{"compound": "SnSb2O6", "space_group": "C2/c", "method": "DFT-HSE06", "calculated minimum vertical band gap [eV]": 0.327}
{"compound": "CClN", "space_group": "I4mm", "system": "at 4 GPa", "method": "AM05", "calculated minimum vertical band gap [eV]": 4.658}
{"compound": "Sc3SbO3", "space_group": "C2/m", "method": "DFT-r2SCAN", "density of states N(E) averaged over approximately EF ± 0.4 eV [states/eV per atom]": 0.203}
{"compound": "SrCo2GeP", "space_group": "Cm", "method": "DFT-PBEsol", "ρ [g/cm³]": 6.286, "mean distance to the closest neighbouring atom [angstrom]": 2.389, "lattice parameter a [angstrom]": 10.76, "b [angstrom]": 5.504, "c-axis length [angstrom]": 9.861, "cell angle beta (conventional cell) [degrees]": 123.0}
{"compound": "Na4CdAs2", "space_group": "R-3m", "system": "(0001)-plane biaxial strain: -1.2%", "method": "evGW0@r²SCAN", "calculated minimum vertical band gap [eV]": 1.550}
{"compound": "MnCoCd2", "space_group": "P4/mmm", "method": "PET-OMat-S (machine-learned potential)", "VRH shear modulus G [GPa]": 27.67, "aggregate Young's modulus Y (VRH) [GPa]": 75.37, "second-order elastic constant C11 [GPa]": 111.8, "second-order elastic constant C12 [GPa]": 104.1, "second-order elastic constant C13 [GPa]": 66.15, "second-order elastic constant C33 [GPa]": 125.2}
{"compound": "Ag12Sn2BiPb", "space_group": "I4/mmm", "method": "MACE-MPA-0 (machine-learned potential)", "lowest q = 0 optical phonon frequency ν_opt (minus sign if imaginary) [1/cm]": 34.67}
{"compound": "Y3Au2Ag3", "space_group": "P-62m", "system": "under uniaxial strain of +1% in the [11-20] direction", "method": "DFT-r2SCAN", "lattice parameter a [angstrom]": 7.464, "c-axis length [angstrom]": 3.744, "ρ [g/cm³]": 8.989, "mean distance to the closest neighbouring atom [angstrom]": 2.940, "shortest Y–X distance (X in the first shell) [angstrom]": 2.954, "d_max from Y to its first coordination shell [angstrom]": 3.401}